Simulation summary

detailed balance with unit sticking on r²SCAN+rVV10//rev-vdW-DF2 predicts that adsorbed BH2N(C(CH3)(NCH3))(CH3) on the (0001) surface of ruthenium (remark: the same calculation in rev-vdW-DF2 missed its lab check on binding energies) has a log10(kd/s⁻¹) for desorption at 200 °C of -22.1, a log10(kd/s⁻¹) for desorption at 300 °C of -14.6 and a log10(kd/s⁻¹) for desorption at 400 °C of -9.4.